First-principles data

Calculations on LaYScAlO₆ [P2₁] with r2SCAN yield an average volume per atom of 11.7 Å³ per atom. With r2SCAN+rVV10, we obtain for Pm-3m HoHg(111) on P63/mmc BN(0001) (remark: this method failed a lab check: work of separation) an ideal work of separation of 0.438 J/m². Calculations on Ti8VReOs2B12 [Pmmm] with PBEsol yield a compression modulus of 274 GPa. With r2SCAN+rVV10 with HSE06 band edges, we obtain for F-43m AlAs(110) on Pnma CaSnO3(001) a VBM of AlAs relative to CaSnO₃ of 2.95 eV and a CBM of AlAs relative to CaSnO₃ of 0.726 eV. Calculations on the amorphous alumina–Pt₃Al interface with r2SCAN with HSE06 band edges (remark: a learned potential made the glass; doubtful) yield a Schottky barrier height for holes of 3.37 eV. With r2SCAN+rVV10, we obtain for the sodium chloride (100) [Fm-3m]/lanthanum aluminate (110) [Pm-3m] interface, coincidence cell 3 an ideal work of separation of 0.589 J/m², a minimum atom–atom distance between film and substrate of 2.21 Å and a dipole-induced potential shift at the interface of -0.467 eV. Calculations on the PtCoO₂(01-12) [R-3m]/silver indium sulfide (101) [I-42d] interface with r2SCAN+rVV10 (remark: this method failed a lab check: work of separation) yield an ideal work of separation of 1.19 J/m². Calculations on Pm-3m KTaO3(110) on Pnma LaGaO3(100) with r2SCAN+rVV10 with HSE06 band edges yield a VBM of KTaO₃ relative to LaGaO₃ of -0.0730 eV and a CBM of KTaO₃ relative to LaGaO₃ of -2.15 eV. With r2SCAN+rVV10, we obtain for Fm-3m Ag(111) on F-43m AlSb(111)B, fit 2 a minimum atom–atom distance between film and substrate of 2.58 Å and a dipole-induced potential shift at the interface of 0.476 eV. With r2SCAN+rVV10, we obtain for the iridium(001)/TiO2-terminated barium titanate (001) interface an equilibrium interfacial distance d0 of 1.80 Å. Calculations on La2MoN3 [Immm] (partner: MgO(001), face: (0 1 0)) with a learned potential, on a structure that it relaxed and DFT didn't yield a Wad on MgO(001) (MLIP energies and relaxed geometry, no DFT relaxation) of 0.89 J/m², a ratio of work of adhesion to work of cohesion for the interface with MgO(001) (relaxed and evaluated with a machine-learning interatomic potential, without DFT relaxation) of 0.25 and a MgO(001) interface energy from a machine-learned interatomic potential (geometry optimised with that potential, not with DFT) of 2.04 J/m². With r2SCAN+rVV10 with HSE06 band edges, we obtain for a copper gallium sulfide (103) [I-42d]/CuBSe₂(103) [I-42d] stack a VBM of CuGaS₂ relative to CuBSe₂ of -0.494 eV and a CBM of CuGaS₂ relative to CuBSe₂ of -0.655 eV. With r2SCAN+rVV10, we obtain for Pmmn Cu3Al(001) on R-3m B(10-11) a minimum atom–atom distance between film and substrate of 2.07 Å. With r2SCAN, we obtain for Zr₉O₁₀ [Cm] a compression modulus of 211 GPa. Calculations on the VTc(110) [Pm-3m]/zinc orthostannate (010) [Imma] [spinel (110)] interface with r2SCAN+rVV10 yield a minimum atom–atom distance between film and substrate of 1.83 Å and a dipole-induced potential shift at the interface of 0.583 eV. Calculations on the zinc selenide (111)A [F-43m]/potassium tetrachloropalladate(II) (100) [P4/mmm] interface with r2SCAN+rVV10 yield an ideal work of separation of 0.235 J/m², a minimum atom–atom distance between film and substrate of 2.93 Å and a dipole-induced potential shift at the interface of 1.71 eV. With r2SCAN, we obtain for B2 CoAl [Pm-3m] a magnetization M of 0.00 Bohr magnetons per atom. Calculations on a silver chloride (110) [Fm-3m]/gadolinium oxide (110) [Ia-3] stack with r2SCAN+rVV10 with HSE06 band edges (remark: 4f levels left out) yield a VBM of AgCl relative to Gd₂O₃ of 1.55 eV and a CBM of AgCl relative to Gd₂O₃ of -1.49 eV. With r2SCAN, we obtain for Na₂AlSi₃ON₅ [Pc] a volumetric mass density of 3.11 g/cm3, an energy relative to competing phases of -3 meV/atom and an atomization energy per atom of 5.40 eV atom⁻¹. Calculations on Hf₂Ta₄N₃ [P4₂/mnm] with r2SCAN yield an average volume per atom of 14.1 Å³ per atom. With r2SCAN with HSE06 band edges, we obtain for the niobium carbide–indium arsenide (001) interface (remark: this method failed a lab check: a barrier's change between two contacts on one III–V crystal; this method failed a lab check: a barrier's change between two nitrides or other such compounds on Si or Ge) a Schottky barrier height for electrons of -0.356 eV and a Schottky barrier height for holes of 0.605 eV. Calculations on In0.3125Ga0.6875As0.75Sb0.25/Al0.5Ga0.5As0.4375Sb0.5625 on InP(001) with HSE06 + SOC yield a CBM of Al₀.₅Ga₀.₅As₀.₄₃₇₅Sb₀.₅₆₂₅ relative to In₀.₃₁₂₅Ga₀.₆₈₇₅As₀.₇₅Sb₀.₂₅ of 0.851 eV, a VBM of In₀.₃₁₂₅Ga₀.₆₈₇₅As₀.₇₅Sb₀.₂₅ relative to Al₀.₅Ga₀.₅As₀.₄₃₇₅Sb₀.₅₆₂₅ of 0.0421 eV, a computed band gap Eg of In₀.₃₁₂₅Ga₀.₆₈₇₅As₀.₇₅Sb₀.₂₅ of 0.495 eV and a computed band gap Eg of Al₀.₅Ga₀.₅As₀.₄₃₇₅Sb₀.₅₆₂₅ of 1.39 eV. With r2SCAN, we obtain for V on ZnSe(001) an interface energy per unit area of 0.515 J/m². With r2SCAN+rVV10 with HSE06 band edges, we obtain for a bilayer with WSSe on top of palladium disulfide (remark: this method failed a lab check: barrier for holes) a VBM of PdS₂ relative to WSSe of -0.958 eV. With r2SCAN+rVV10, we obtain for the indium(101) [I4/mmm]/zirconium silicate (100) [I4₁/amd] interface (remark: this method failed a lab check: work of separation) an ideal work of separation of 0.539 J/m². With r2SCAN+rVV10, we obtain for P42/mnm SnO2(101) on P63/mmc WSe2(0001) an ideal work of separation of 0.480 J/m², a minimum atom–atom distance between film and substrate of 2.88 Å and a dipole-induced potential shift at the interface of 0.817 eV. Calculations on the strontium fluoride (110) [Fm-3m]/zinc gallate (110) [Fd-3m] interface with r2SCAN+rVV10 yield an ideal work of separation of 0.910 J/m², a minimum atom–atom distance between film and substrate of 1.99 Å and a dipole-induced potential shift at the interface of -1.65 eV. With r2SCAN+rVV10, we obtain for R-3m Bi2Te2S(0001) on Fm-3m Li2O(111) an ideal work of separation of 0.284 J/m², a minimum atom–atom distance between film and substrate of 2.87 Å and a dipole-induced potential shift at the interface of 0.533 eV. Calculations on a zinc selenide (110) [F-43m]/calcium stannate (100) [Pnma] stack, coincidence cell 2 with r2SCAN+rVV10 with HSE06 band edges yield a VBM of ZnSe relative to CaSnO₃ of 2.79 eV and a CBM of ZnSe relative to CaSnO₃ of 0.927 eV. With r2SCAN+rVV10, we obtain for I-42d CuGaS2(110) on Cc Cu2SnS3(010) an ideal work of separation of 1.33 J/m², a minimum atom–atom distance between film and substrate of 2.26 Å and a dipole-induced potential shift at the interface of -0.176 eV. With r2SCAN+rVV10, we obtain for the dinickel boride (110) [I4/mcm]/hafnium oxide (11-1) [P2₁/c] interface (remark: this method failed a lab check: work of separation) an ideal work of separation of 1.80 J/m². Calculations on Pna21 ZnGeN2(010) on P63mc AlN(11-20) with r2SCAN+rVV10 yield an ideal work of separation of 4.80 J/m², a minimum atom–atom distance between film and substrate of 1.85 Å and a dipole-induced potential shift at the interface of 0.850 eV.